Calculated properties

compound, case, theory, remark, IR intensity per cell summed over both in-plane directions [km/mol]
hydroxylated (101) face of α-cristobalite SiO₂ with 4.9 OH nm⁻² present as single silanols, "band of the symmetric C-H stretch of CH3 bonded to Si (3 modes per cell) at the reacting site before the step O-SiMe3* + ZrCl4 → O-ZrCl3* + SiMe3Cl (earlier: SiMe3(NMe2) binds at O-H and loses NMe2 as HNMe2), A_cell = 1.6 nm²", PBEsol, "not checked against measurements; rough, from few k-points", 6.9